{"compound": "a-SiO2 (4.1 OH/nm²)", "system": "reaction O-H* + HfCp2Me2 → O-Hf(C5H5)2Me* + CH4 (HfCp2Me2 = bis(cyclopentadienyl)dimethylhafnium) at a full inhibitor layer of (dimethylamino)trimethylsilane (bound by SiMe3(NMe2) + H* → SiC3H9* + C2H7N; 2.8 per nm²), less one molecule per cell,, at a gas pressure of 10 Pa, in a 1.45 nm² simulation cell", "method": "transition-state theory on ωB97M-V//r²SCAN+rVV10", "remark": "not checked against measurements; one patch of a glass that a learned potential made; the slab has a lower form; with estimated vibrations", "log10 of the site-normalized net reaction rate in s⁻¹ at 150 °C, with competing channels neglected": -5.3, "log10 of the site-normalized net reaction rate in s⁻¹ at 250 °C, with competing channels neglected": -4.7, "log10 of the site-normalized net reaction rate in s⁻¹ at 350 °C, with competing channels neglected": -4.3}
{"compound": "bare (0001) face of ruthenium", "system": "reaction HfCp(OMe)3 → Hf(C5H5)(OMe)2* + OMe* (HfCp(OMe)3 = (cyclopentadienyl)trimethoxohafnium) at a full inhibitor layer of acetic acid (bound by AcOH → C2H3O2* + ½ H2; 7.6 per nm²), less one molecule per cell,, at a gas pressure of 10 Pa, in a 1.57 nm² simulation cell", "method": "transition-state theory on r²SCAN+rVV10", "remark": "not checked against measurements; a product has no bond to the surface, and might desorb; an unconfirmed saddle; the inhibitors move aside, over an unknown barrier; the product can fall back, so it assumes a further step that takes 1 s; with estimated vibrations", "log10 of the site-normalized net reaction rate in s⁻¹ at 150 °C, with competing channels neglected": -16.5, "log10 of the site-normalized net reaction rate in s⁻¹ at 250 °C, with competing channels neglected": -14.8, "log10 of the site-normalized net reaction rate in s⁻¹ at 350 °C, with competing channels neglected": -15.4}